Computed values

HISS run on Si dangling bond with C, C, N back bonds plus an extra Cl, near the interface of nitrided SiO2 and 4H-SiC(11-20), 0.7 Å on the 4H-SiC side of interface 2 (remark: one site in one model; the site was built around H, so may be tight; a lower structure may be missing; not checked against measurements) finished: passivation reaction energy E_r w.r.t. Cl2 molecules, with the Fermi energy at the centre of the 4H-SiC band gap (negative values exothermic) = -2.77 eV, reaction energy for defect + HCl → passivated defect + 1/2 H2 (negative if exothermic), Fermi level at midgap of 4H-SiC = -1.75 eV
r2SCAN run on WN (Pm-3m, cubic), solute Pt atoms, rich limits from the elemental reference phases or the onset of spontaneous vacancy formation, neglecting secondary compound phases (remark: not checked against measurements) finished: activation energy for interstitial diffusion at equilibrium under W-rich conditions, referenced to the most stable site = 4.73 eV, activation energy for interstitial diffusion at equilibrium under N-rich conditions, referenced to the most stable site = 5.68 eV
PBEsol ΔSCF on HSE06 geometries run on Si4O5N2 on (001) silicon, Si atom (bonded to 2 O at 1.60 to 1.75 Å and 2 N at 1.67 Å; 1.6 Å from the defect's centre; 1.0 Å into the amorphous Si4O5N2 from the interface) at an N vacancy (charge +1; 0.4 Å into the amorphous Si4O5N2 from the interface) in a stack (remark: atoms' shifts narrowly missed their lab check; one small model of the interface; atoms move off their sites; the frozen core made Si's shifts 12% too large in test molecules) finished: defect-induced shift in the Si 2p binding energy of the same atom = 1.30 eV, Si 2p initial-state shift referenced to the same atom without the defect = 1.27 eV, final-state (screening) contribution to the Si 2p binding energy shift relative to the same atom in the defect-free structure = 0.03 eV
HSE06 run on Pca2₁ Hf0.5Zr0.5O2 with 6.25% Y on cation sites and 3.12% H on anion sites, fully relaxed, single Hf15Zr15Y2O62H2 SQS (remark: not checked against measurements) finished: unit-cell parameter a = 5.263 Å, cell parameter b = 5.059 Å, lattice parameter c = 5.092 Å
DD-r2SCAN run on wurtzite AlN (P63mc, hexagonal), aluminum-on-nitrogen antisite defect, total magnetization (μB): 2 for q = 0, 1 for q = -1 (remark: such values missed their lab check) finished: lattice relaxation energy in charge state 0, starting from the relaxed structure of charge state -1 = 0.71 eV, dimensionless Huang–Rhys coupling constant S for the defect relaxing in charge state 0 from its charge -1 geometry = 13, effective vibrational energy ħΩ of the charge 0 state along the 0/-1 configuration coordinate = 44 meV, lattice relaxation energy in charge state -1, starting from the relaxed structure of charge state 0 = 0.70 eV, dimensionless Huang–Rhys coupling constant S for the defect relaxing in charge state -1 from its charge 0 geometry = 13, effective vibrational energy ħΩ of the charge -1 state along the 0/-1 configuration coordinate = 44 meV
r2SCAN+rVV10 run on α-cristobalite SiO2(101) slab with 4.9 single Si–OH groups per square nanometer of surface, reaction Y-O-H* + SiH(NMe2)3 → Y-O-SiH(NMe2)2* + HNMe2 (next cycle's ligand exchange; following O-H* + YCp3 → O-Y(C5H5)2* + CpH and then O-Y(C5H5)2* + H2O → O-Y(C5H5)(OH)* + CpH and then O-Y(C5H5)(OH)* + H2O → O-Y(OH)2* + CpH; the grafted Y is bonded to three O and one OH of the surface), lateral cell size 1.63 nm² (remark: a surface group had already gained or lost an atom, unlike in the equation; the reference surface relaxed to a lower form; the starting fragment isn't quite the equation's) finished: slab HOMO energy vs. vacuum before reaction = -6.71 eV, slab ε_LUMO referenced to the vacuum level (before reaction) = -1.49 eV, transition-state shift in the cell's outward dipole with respect to the surface before the reaction step = -0.08 e Å
HSE06 run on m-HfO2, substitutional lanthanum impurity at the hafnium site adjacent to a substitutional sulfur impurity at the oxygen site, energetically preferred configuration in each charge state (remark: not checked against measurements) finished: change in charged-state formation energy at E_F = VBM, q = -1, hydrostatic ΔV/V = -1.5% = 317 meV, change in charged-state formation energy at E_F = VBM, q = -1, hydrostatic ΔV/V = +1.5% = -330 meV, strain-induced shift in formation energy under -2% in-plane biaxial strain on (001), q = -1, E_F = E_VBM = 1170 meV, strain-induced shift in formation energy under +2% in-plane biaxial strain on (001), q = -1, E_F = E_VBM = -1040 meV, ΔE_f (q = -1, E_F = E_VBM) at -1% strain under uniaxial stress along [100] = 109 meV, ΔE_f (q = -1, E_F = E_VBM) at +1% strain under uniaxial stress along [100] = -124 meV
harmonic transition-state theory on r2SCAN+rVV10//rev-vdW-DF2 run on the reaction Hf(cyclo[CCHCHCHCH])CpCl2* → HfCpCl2* + cyclo[CCHCHCHCH]* on Si-terminated HfSi(210) (axes b < c < a) (remark: the same calculation in rev-vdW-DF2 missed its lab check on barriers; no saddle was found on the path) finished: log₁₀(k_−1/s⁻¹), reverse step, per site with θ = 1 for each reacting adsorbate, T = 300 °C = 1.2
PBE0-D3(BJ)/SMD//B3LYP-D4 run on Si(OH)3-NHSi(OH)3 + 2 HF reaction in water (Si–N cleavage, silicon nitride cluster model), 3 additional explicit water molecules, 1 M preassociated etchant, associative pathway (remark: this method missed its lab check; the change with temperature is unreliable; ωB97M-V's Si-N barriers are far below those from measured etch rates) finished: common logarithm of the transition-state theory (TST) rate per bond per second with 1 molar pre-associated etchant at 80 °C = 5.6
optB88-vdW//rev-vdW-DF2 run on CHCCHC adsorbed on Al/Cu-terminated θ-CuAl2 (101) slab (remark: the same calculation in rev-vdW-DF2 missed its lab check) finished: formation energy referenced to gas-phase CH4 and H2 = 6.34 eV
binary-encounter-Bethe (BEB) theory on G0W0 levels//ωB97X-D3(BJ) run on gaseous C2F3Br, name: bromotrifluoroethylene (remark: not checked against measurements) finished: total ionisation cross section σ_ion for 10 eV electrons = 0.00230 Å², total ionisation cross section σ_ion for 12 eV electrons = 0.226 Å², total ionisation cross section σ_ion for 15 eV electrons = 1.04 Å², total ionisation cross section σ_ion for 20 eV electrons = 2.72 Å², total ionisation cross section σ_ion for 30 eV electrons = 5.88 Å², total ionisation cross section σ_ion for 50 eV electrons = 9.03 Å²
HSE06 ΔSCF on r2SCAN+rVV10 geometries run on clean Cu2O(111) slab, surface O atom (bonded to N of the adsorbate; 2.6 Å above the adsorbate-free surface's top heavy atom) beside reacted NF3 (split into NO (with O from the slab, with no bond to the surface) and 3 × F (on Cu)), adsorbate coverage of 0.81 per nm² (remark: its lab check passed, but had no case like this; another termination may be more stable; the surface is metastable, as it has a lower form; includes a rearrangement of the slab; other products may be lower; less sure, as electrons probably drifted into a level that the hole pulls down; functionals disagree widely) finished: O 1s BE (vs. E_vac of the adsorbate-free surface, one-point calibration to experiment) = 540.91 eV, O 1s core-level shift with respect to the substrate line = 5.24 eV
rev-vdW-DF2 run on RhO(CH2CHCHCH2) adsorbed on Rh(100) (remark: this method missed its lab check) finished: energy of formation from Rh(s), CH4(g), H2O(g) and H2(g) = 3.28 eV
LAK on r2SCAN geometries run on am-Ga2O3, Ga atom (bonded to 4 O and 1 H; to 4 O without the defect; 1.97 Å from the defect) at an O vacancy holding one H (charge -1; as H on metal; the missing O was bonded to 3 Ga; nearest metals Ga at 2.0 Å, Ga at 2.0 Å, Ga at 2.6 Å, Ga at 2.7 Å and Ga at 3.0 Å) (remark: such values missed their lab check; a learned potential made the glass; metals trap two of the electrons) finished: NQCC C_Q for Ga-71 = 31.3 MHz
r2SCAN with HSE06 band edges run on wurtzite ZnO, substitutional silicon impurity at the oxygen site (remark: an unsure finite-size correction) finished: no-phonon line energy for electron trapping by the defect in charge state +3 = 1.35 eV
BEEF-vdW on rev-vdW-DF2 geometries run on bare CoSi2(111), ending in a Si-Co-Si trilayer, ordered monolayer of the thiol C8H18S (R-SH → RS* + ½ H2, R = octyl), areal density 5.47 nm⁻², 2-molecule supercell (remark: not checked against measurements) finished: per-molecule reaction energy ΔE_r (from the uncoated surface and gaseous reactant, ΔE_r < 0 favorable) = -0.57 eV, substrate workfunction (WF) before SAM deposition = 5.36 eV